Calculated properties

When the initial uptake of bis(cyclopentadienyl)ruthenium after the inhibitor acetylacetone (enol) (100 Pa; a full layer wherever it stays) on bare Cu(111) versus methylated amorphous SiO2 (a model of SiOCH), with 2.8 Si-CH3 and 1.4 OH per nm² (at 10 Pa precursor) is calculated with transition-state theory on rev-vdW-DF2//r2SCAN+rVV10 (no better than guessing on published processes) (remark: this method missed its lab check on sticking probabilities; first steps on ideal surfaces, not a film's selectivity; one patch of a glass that a learned potential made; the slab may have a lower form; this approach missed its lab check on selectivity; uptake on Cu(111) is rough; uptake on SiOCH may be too low), the decadic logarithm of the uptake rate ratio r(Cu(111))/r(SiOCH) at 150 °C is 14.1, the decadic logarithm of the uptake rate ratio r(Cu(111))/r(SiOCH) at 250 °C is 10.6 and the decadic logarithm of the uptake rate ratio r(Cu(111))/r(SiOCH) at 350 °C is 8.5.